Computed values

WC predicts that 6H-GeC (initially P63mc) (remark: doubtful: it includes the strain energy of another functional's geometry) has a formation energy of 0.4 eV per atom.
MACE-MPA-0 (machine-learned potential) predicts that Mg2PbZrO6 (Fm-3m) has a formation energy of -1.8 eV per atom.
PBE+U gives V3AgO2F6 (No. 14) a formation energy of -2.7 eV per atom.
DFT-r2SCAN predicts that Ba2Ru2N3F3 (Fmm2) (remark: doubtful: it includes the strain energy of another functional's geometry) has a formation energy of -1.5 eV per atom.